At the r²SCAN+rVV10 with HSE06 band edges level, Li at the Cd position (Li_Cd) in BeCdSn2As4 (I-4, tetragonal) shows an acceptor ionization energy (0/−) of 0.02 eV and a transition level ε(0/−) measured down from the CBM of 0.81 eV.
According to r²SCAN with HSE06 band edges, Mg at the La position (Mg_La) in orthorhombic La2TiO5 (4c site (0.1, 0.25, 0.22), most favorable growth conditions for this defect) (remark: further charges may be stable) has a formation energy for E_F in the middle of the band gap of 1.59 eV.
At the DFT-r2SCAN level, a (100) slab of SrCaZnAsP (Cmc21, orthorhombic) (top layer SrCaZnAsP, then SrCaZnAsP) shows a directionally averaged tensile surface stress of -0.2 N/m.
According to r²SCAN with HSE06 band edges, Nb at the W position (Nb_W) in triclinic La2W2O9 (lattice site 2i, frac. coords [0.34, 0.35, 0.8]) has a photoluminescence linewidth at room temperature for recombination of a conduction-band electron with the defect in charge state 0 of 0.67 eV.
According to r²SCAN+rVV10, the (110) surface of RbPSe6 (Pca21) (ending in RbSe over 2 Se) has a surface energy per unit area of 0.3 J/m².
At the DFT-r2SCAN level, a (001) slab of TaRuP (Pnma, orthorhombic) (top layer Ru, then P) shows a vacuum work function of 4.2 eV.
According to DFT-HSE06, a (001) slab of La3NbO7 (C2221, orthorhombic) (top layer O, then O and LaNb, from the bulk band edges) has a conduction band minimum below the vacuum level of 2.1 eV.
At the r²SCAN+rVV10 with HSE06 band edges level, an As-on-O antisite defect (As_O) in Sr4SbAsO (I4mm, tetragonal) shows a zero-phonon line energy E_ZPL for capture of a hole by the defect with charge -1 of 1.55 eV and a Franck–Condon shift for hole capture at charge -1 of 1.30 eV.
According to DFT-r2SCAN, a (011) slab of BaLaAlO4 (P212121, orthorhombic) (top layer half a plane of O, then O) has a calculated surface bandgap E_g of 3.11 eV.
According to DD-RSH-CAM, a Se vacancy defect (Vac_Se) in Ag2AlBSe4 (I-4, tetragonal) has a transition level ε(2+/0) measured from the VBM of 1.11 eV, a transition level ε(2+/0) measured down from the CBM of 1.68 eV, an acceptor ionization energy (0/−) of 2.05 eV, a transition level ε(0/−) measured down from the CBM of 0.74 eV, a transition level ε(−/2−) measured from the VBM of 2.67 eV and a transition level ε(−/2−) measured down from the CBM of 0.12 eV.
At the DFT-r2SCAN level, a (10-11) slab of Sc5Ge3 (P63/mcm, hexagonal) (top layer half a plane of Sc, then Ge, Sc, ScGe, Sc, Ge, 2 Sc and Ge) shows a vacuum work function of 3.2 eV.
According to DFT-HSE06, a random alloy of HfS0.741Se1.259 (P-3m1) has a M-point conduction band edge relative to the VBM of 1.54 eV and an E_c(k ≈ (0, 0.29, 0.26)) − E_VBM of 1.76 eV.
According to r²SCAN+rVV10 with HSE06 band edges, a Mg vacancy defect (Vac_Mg) in ordered Mg0.4Cd0.6Te0.2S0.8 (I-4m2, tetragonal) (remark: further charges may be stable) has a zero-phonon line energy E_ZPL for capture of an electron by the defect with charge -1 of 1.23 eV, a relaxation energy for electron capture in charge state -1 of 0.53 eV, a ⟨ħω⟩ (e⁻ capture, initial q = -1) of 25 meV, a lower bound on the Huang–Rhys factor S for electron capture in charge state -1 of 20.9, a classical electron capture barrier for charge state -1 of 0.23 eV and a PL band maximum ħω_max for radiative capture of a CBM electron in charge state -1 of 0.70 eV.
At the r²SCAN with HSE06 band edges level, Te vacancy in LaCuTeS (P21/c) (in the growth that favours it most) (remark: further charges may be stable) shows an E_f(q = +2, E_F = E_VBM) of 1.27 eV, an E_f(q = +1, E_F = E_VBM) of 2.15 eV and an E_f(q = 0, E_F = E_VBM) of 2.81 eV.
At the r²SCAN with HSE06 band edges level, Sr on Rh's site in Sr2RhSbO6 (P21/c) (remark: further charges may be stable) shows an acceptor ionization energy (0/−) of 0.36 eV and a transition level ε(0/−) measured down from the CBM of 1.67 eV.
According to DFT-r2SCAN, the (112) surface of Cu2CoSnSe4 (I-42m) (ending in 2.5 Se (out of 3 Se) over Se, from the bulk band edges) has an ionisation energy of 5.8 eV.
At the DFT-HSE06 level, a (10-2) slab of sodium hemiphosphate (P21/c, monoclinic) (top layer H, then H and O, from the bulk band edges) shows an ionisation energy of 9.1 eV.
At the DD-RSH-CAM level, N at the Se position (N_Se) in CuInGeSe4 (I-4, tetragonal) shows an acceptor ionization energy (0/−) of 1.50 eV and a transition level ε(0/−) measured down from the CBM of 0.70 eV.
At the DFT-r2SCAN level, a (10-12) slab of BaZn(CO3)F2 (P63/m, hexagonal) (top layer F, then O, from the bulk band edges) shows an ionisation energy of 7.7 eV.
According to DFT-r2SCAN, the (010) surface of MgP2O6 (C2/c) (ending in 2 O over Mg) has a calculated surface bandgap E_g of 5.51 eV.
At the r²SCAN with HSE06 band edges level, Li on Hg's site in HgZnS2 (Pmn21) shows an acceptor ionization energy (0/−) of 0.03 eV and a transition level ε(0/−) measured down from the CBM of 1.46 eV.
According to r²SCAN+rVV10 with HSE06 band edges, Mg2TeSe (P3m1) has a p-type pinning energy E_pin(p) − E_VBM of 0.07 eV.
At the r²SCAN+rVV10 level, a (130) slab of ordered Rb0.5Li0.5Br (Cmcm, orthorhombic) (top layer Li, then Rb, from the bulk band edges) shows a conduction band minimum below the vacuum level of 1.1 eV.
At the r²SCAN+rVV10 level, a (100) slab of La3Pt3Bi4 (I-43d, cubic) (top layer Pt (out of LaPt), then 2 Bi and, on the other side, top layer La (out of LaPt), then 2 Bi) shows a mean specific surface energy of 1.08 J/m² and a mean direction-averaged surface stress (tensile positive) of 0.3 N/m.